With ωB97X-D3(BJ), we obtain for the gas-phase reaction MoO2Br2 + Si(OH)(NH2)3 → MoO2(OSi(NH2)3)Br + HBr (second reactant: a molecular model of a silanol on nitride; surface modeled: silicon nitride) (remark: another of the model's groups binds in the highest saddle, which may lie too low) a ΔS‡(298 K, 1 bar) relative to separated reactants on the singlet surface of -205.3 J/(mol K) and a zero-point vibrational energy contribution to the enthalpy of activation from separated reactants along the singlet path of -5.4 kJ mol⁻¹.

Calculations on the gas-phase oxidative addition MoCp2 + NH3 → MoH(NH2)Cp2 with ωB97X-D3(BJ) yield a ΔS‡ for the triplet channel referenced to the isolated reactants (T = 298 K, p = 1 bar) of -140.0 J/(mol K) and a zero-point energy contribution to the activation enthalpy relative to the separated reactants on the triplet pathway of -2.4 kJ mol⁻¹.

With ωB97X-D3(BJ), we obtain for the gas-phase addition of Si2H6 to MoO2Br2 to form MoO(SiH3O)(SiH3)Br2 a ΔS‡(298 K, 1 bar) relative to separated reactants on the singlet surface of -181.3 J/(mol K) and a zero-point vibrational energy contribution to the enthalpy of activation from separated reactants along the singlet path of 7.7 kJ mol⁻¹.

Calculations on the gas-phase reaction SiCl(CH3)3 + SiH3N(CH3)2 → Si(CH3)3(N(CH3)2) + SiH3Cl with ωB97X-D3(BJ) yield a ΔS‡(298 K, 1 bar) relative to separated reactants on the singlet surface of -212.0 J/(mol K) and a zero-point vibrational energy contribution to the enthalpy of activation from separated reactants along the singlet path of 13.2 kJ mol⁻¹.

Calculations on the gas-phase oxidative addition Ru(Me-amd)2(CO) + NH3 → RuH(Me-amd)2(NH2)(CO) (Me-amd: N,N'-dimethylacetamidinate) with ωB97X-D3(BJ) yield a ΔS‡(298 K, 1 bar) relative to separated reactants on the singlet surface of -176.9 J/(mol K) and a zero-point vibrational energy contribution to the enthalpy of activation from separated reactants along the singlet path of 2.5 kJ mol⁻¹.

With ωB97X-D3(BJ), we obtain for the gas-phase silylation SiH(N(CH3)2)3 + SiH4 → CH3N(CH3)SiH(SiH3)N(CH3)CH3 + HN(CH3)2 a ΔS‡(298 K, 1 bar) relative to separated reactants on the singlet surface of -153.6 J/(mol K) and a zero-point vibrational energy contribution to the enthalpy of activation from separated reactants along the singlet path of 13.1 kJ mol⁻¹.

Calculations on the gas-phase reaction MoCl5 + Si(OCH3)(OSiH3)3 → Mo(CH3O)Cl4 + SiCl(OSiH3)3 (second reactant: a molecular model of a methoxy group; surface modeled: silica) with ωB97X-D3(BJ) yield an entropy of activation at 298 K and 1 bar (doublet pathway, from separated reactants) of -249.8 J/(mol K) and a ΔE_ZPE (doublet TS minus separated reactants) of 6.5 kJ mol⁻¹.

With ωB97X-D3(BJ), we obtain for the gas-phase reaction Mo(N(CH3)2)4 + SiH3NHSiH3 → Mo(N(SiH3)2)(N(CH3)2)3 + HN(CH3)2 (second reactant: a molecular model of an imide bridge; surface modeled: silicon nitride) a ΔS‡(298 K, 1 bar) relative to separated reactants on the singlet surface of -211.0 J/(mol K) and a zero-point vibrational energy contribution to the enthalpy of activation from separated reactants along the singlet path of 0.8 kJ mol⁻¹.

With ωB97X-D3(BJ), we obtain for the gas-phase reaction CH3CH2SH + Si(O)(OSiH3)3 → CH2CH2SH + Si(OH)(OSiH3)3 (second reactant: a molecular model of a non-bridging oxygen, which is an Si-O radical; surface modeled: silica) an entropy of activation at 298 K and 1 bar (doublet pathway, from separated reactants) of -211.1 J/(mol K) and a ΔE_ZPE (doublet TS minus separated reactants) of -3.5 kJ mol⁻¹.

With ωB97X-D3(BJ), we obtain for the ligand redistribution AlF3(g) + SiH2Cl2(g) → AlClF2(g) + SiH2ClF(g) a ΔS‡(298 K, 1 bar) relative to separated reactants on the singlet surface of -161.9 J/(mol K) and a zero-point vibrational energy contribution to the enthalpy of activation from separated reactants along the singlet path of 4.5 kJ mol⁻¹.

Calculations on the gas-phase oxidative addition PtCl2(CO) + H2O → PtH(OH)Cl2(CO) with ωB97X-D3(BJ) yield a ΔS‡(298 K, 1 bar) relative to separated reactants on the singlet surface of -149.5 J/(mol K) and a zero-point vibrational energy contribution to the enthalpy of activation from separated reactants along the singlet path of -0.4 kJ mol⁻¹.

With ωB97X-D3(BJ), we obtain for the gas-phase protolysis Rh(acac)3 + CH3OH → Rh(CH3O)(acac)2 + Hacac (Hacac: acetylacetone (enol), acac: acetylacetonate) a ΔS‡(298 K, 1 bar) relative to separated reactants on the singlet surface of -152.9 J/(mol K) and a zero-point vibrational energy contribution to the enthalpy of activation from separated reactants along the singlet path of -6.6 kJ mol⁻¹.